We ran EV93 on the (001) surface of Y2Hf2N3 in C2/m (10.9 Å film) and found that its average DOS within approximately ±0.2 eV of the Fermi level is 0.477 states/eV per atom.
We ran r²SCAN on the (100) surface of LaPdZnGe2 in I-4m2 (4.2 Å film) and found that its average DOS within approximately ±0.2 eV of the Fermi level is 0.322 states/eV per atom.
We ran HISS on the (001) surface of Ti3Nb2C4 in C2/m (6.5 Å film) and found that its average DOS within approximately ±0.2 eV of the Fermi level is 0.513 states/eV per atom.
When PtPd2Ge4(10-11) in R-3m (film 13.5 angstroms in thickness) is calculated with r²SCAN+SOC, the average DOS within approximately ±0.2 eV of the Fermi level is 0.360 states/eV per atom.
When a (001) film of CaRhSn2 (about 15 Å thick) is calculated with HSE06 (remark: doubtful), the average DOS within approximately ±0.2 eV of the Fermi level is 0.347 states/eV per atom.
When the (11-20) surface of InAu2Sb in R-3m (6.3 Å film) is calculated with r²SCAN (remark: doubtful: the cell's symmetry or starting geometry may have kept it from a lower structure), the average DOS within approximately ±0.2 eV of the Fermi level is 0.567 states/eV per atom.
We ran HSE12s+SOC on CaMgAuIn(110) in C2/m (film 8.2 angstroms in thickness) and found that its average DOS within approximately ±0.2 eV of the Fermi level is 0.563 states/eV per atom.
When Hf2Zr3Rh3(100) in Immm (film 6.8 angstroms in thickness) is calculated with r²SCAN, the average DOS within approximately ±0.2 eV of the Fermi level is 0.989 states/eV per atom.
When La3AuGa2(110) in P4/mmm (film 7.9 angstroms in thickness) is calculated with WC, the average DOS within approximately ±0.2 eV of the Fermi level is 1.086 states/eV per atom.
When Co3Ni(111) in Pm-3m (film 6.0 angstroms in thickness) is calculated with HSE06 (remark: doubtful: the cells may be in different spin or electronic states, so their differences needn't come from the stated change), the average DOS within approximately ±0.2 eV of the Fermi level is 0.209 states/eV per atom, the spin polarization ratio near the Fermi energy is -38.40 % and the largest single-site spin moment (m_max) is 2.070 Bohr magnetons.
When TiCoNiCu in P4mm is calculated with mBEEF, the average DOS within approximately ±0.2 eV of the Fermi level is 0.327 states/eV per atom, the average Fermi velocity is 3.910 10⁵ m/s, the spin polarization ratio near the Fermi energy is 5.08 % and the largest single-site spin moment (m_max) is 1.221 Bohr magnetons.
We ran MS-B86bl on CaY4Rh5(101) in P4/mmm (film 10.0 angstroms in thickness) and found that its average DOS within approximately ±0.2 eV of the Fermi level is 0.535 states/eV per atom.
When VMo(110) in Pm-3m (film 12.9 angstroms in thickness) is calculated with r²SCAN, the average DOS within approximately ±0.2 eV of the Fermi level is 0.850 states/eV per atom.
When the (100) surface of WPt5 in Cmmm (5.8 Å film) is calculated with GGA-PBEsol, the average DOS within approximately ±0.2 eV of the Fermi level is 1.049 states/eV per atom.
When NiCuAl2(110) in Fm-3m (film 8.2 angstroms in thickness) is calculated with r²SCAN (remark: doubtful), the average DOS within approximately ±0.2 eV of the Fermi level is 0.350 states/eV per atom.
We ran r²SCAN+rVV10 on Ba2MnO4 in I4/mmm (remark: not the ground state) and found that its average DOS within approximately ±0.2 eV of the Fermi level is 0.122 states/eV per atom, its spin polarization ratio near the Fermi energy is 72.08 % and its largest single-site spin moment (m_max) is 2.615 Bohr magnetons.
We ran HSE06 on CoNi3(100) in Imm2 (film 7.3 angstroms in thickness) (remark: doubtful: the run may have ended in a false, metastable or unconverged electronic or spin state) and found that its average DOS within approximately ±0.2 eV of the Fermi level is 0.183 states/eV per atom, its spin polarization ratio near the Fermi energy is 39.95 % and its largest single-site spin moment (m_max) is 2.308 Bohr magnetons.
When Ta4Rh in I4/m is calculated with GGA-PBEsol, the average DOS within approximately ±0.2 eV of the Fermi level is 0.666 states/eV per atom.
We ran HSE06 on a (11-20) slab of BaSrPtSi (approximately 11 Å thick, indexed in the unit cell of the ordered structure) and found that its average DOS within approximately ±0.2 eV of the Fermi level is 0.605 states/eV per atom.
When Hf3TaNi2(110) in Fmm2 (film 6.6 angstroms in thickness) is calculated with r²SCAN, the average DOS within approximately ±0.2 eV of the Fermi level is 1.008 states/eV per atom.
When a (001) film of Y3Cu2Zn4 (about 8 Å thick (on the ordered crystal's own axes), with Sc for the outermost Y) is calculated with HSE06, the average DOS within approximately ±0.2 eV of the Fermi level is 0.590 states/eV per atom.
When TaMoO4(100) in Cmmm (film 10.4 angstroms in thickness) is calculated with HISS, the average DOS within approximately ±0.2 eV of the Fermi level is 0.271 states/eV per atom.
When SrCa4Mg(110) in P4/mmm (film 8.5 angstroms in thickness) is calculated with HSE06, the average DOS within approximately ±0.2 eV of the Fermi level is 0.900 states/eV per atom.
When Sc2RuAl3(10-10) in P63/mmc (film 9.1 angstroms in thickness) is calculated with GGA-PBEsol, the average DOS within approximately ±0.2 eV of the Fermi level is 0.825 states/eV per atom.
When the (10-10) surface of CoAl6Ge2 in P-62m (23.0 Å film) is calculated with HSE06, the average DOS within approximately ±0.2 eV of the Fermi level is 0.205 states/eV per atom.
We ran HISS on CaSc2Pd2(100) in P4/mbm (film 7.8 angstroms in thickness) and found that its average DOS within approximately ±0.2 eV of the Fermi level is 0.669 states/eV per atom.
We ran GGA-PBEsol on Co5Pt2 in C2/m and found that its average DOS within approximately ±0.2 eV of the Fermi level is 1.010 states/eV per atom, its spin polarization ratio near the Fermi energy is -68.01 %, its Hill shear modulus is 106.0 GPa, its VRH Young's modulus is 278.4 GPa, its largest single-site spin moment (m_max) is 1.766 Bohr magnetons and its νH is 0.313.
When Ni3Si(100) in I4/mmm (film 3.5 angstroms in thickness) is calculated with HSE03, the average DOS within approximately ±0.2 eV of the Fermi level is 0.531 states/eV per atom.
When W2Cr(001) in Cmcm (film 8.7 angstroms in thickness) is calculated with GGA-PBEsol, the average DOS within approximately ±0.2 eV of the Fermi level is 0.943 states/eV per atom.
We ran MS0 on TiVMoPt in F-43m and found that its average DOS within approximately ±0.2 eV of the Fermi level is 1.046 states/eV per atom and its average Fermi velocity is 2.529 10⁵ m/s.
When SrZn2Sn2(100) in P21/m (film 18.7 angstroms in thickness) is calculated with MS0, the average DOS within approximately ±0.2 eV of the Fermi level is 0.274 states/eV per atom.
When C40 TaSi2(11-20) in P6422 (film 5.6 angstroms in thickness) is calculated with HSEsol, the average DOS within approximately ±0.2 eV of the Fermi level is 0.354 states/eV per atom.